First-principles data

According to AM05, monoclinic Ba2PbSiSe6 [C2, monoclinic] has a volume per atom of 31 Å^3/atom.
According to vdW-DF-cx, cubic Co-Ti-Mn compound Co4Ti3Mn [Im-3m, cubic] has a volume per atom of 12 Å^3/atom.
According to DFT (r2SCAN), tetragonal magnesium silver aluminum selenide (Mg2AgAlSe4) [I-42m, tetragonal] (biaxially strained by +1.6% in the (001) plane) has a volume per atom of 26 Å^3/atom.
According to DFT (r2SCAN), KAgBr2 [P4/nmm] has a volume per atom of 33 Å^3/atom.